Calculated properties

[r2SCAN] Bi3InO16Ta4 in #1: conduction-band effective mass at 6° from the a axis = 1.5 mₑ, electron effective mass at 3° from the normal to the ac plane = 2.1 mₑ, me* (7° from [001]) = 3.1 mₑ
[r2SCAN] InSi2Sr2 in #65: product of resistivity and electron mean free path along the least favourable axis = 23.9 ×10⁻¹⁶ Ω m²
[r2SCAN] FeGd4O4Se4 in #12: total magnetic moment per atom = 0.00 μB per atom
[r2SCAN+rVV10] Cs2CdBr3Cl in Immm: chlorine electric field gradient (Vzz) = 11.4 ×10²¹ V/m², EFG asymmetry parameter η at the Cl site = 0.12, Cl quadrupolar coupling magnitude = 22.6 MHz, position of the highest-frequency peak in the chlorine NQR spectrum = 11.3 MHz
[r2SCAN] Cu2Ga2SSe3 in #5: elastic stiffness constant C44 = 45.6 GPa, elastic stiffness constant C55 = 30.0 GPa, elastic stiffness constant C66 = 47.8 GPa, elastic stiffness constant C15 = -11.6 GPa, elastic stiffness constant C25 = 0.7 GPa, elastic stiffness constant C35 = 12.3 GPa
[r2SCAN] Al2Co in #227: reflectance dip wavelength = 410 nm, reflectance at the dip = 40 %
[r2SCAN] YScAu4Ga2 in R-3m: reflectivity at 450 nm = 50 %, reflectivity at 550 nm = 62 %, reflectivity at 633 nm = 72 %, reflectivity at 650 nm = 73 %
[r2SCAN] Ba3SrIr2O9 in P-3m1: Fermi-level density of states g(EF) in the presence of SOC = 0.20 per eV per atom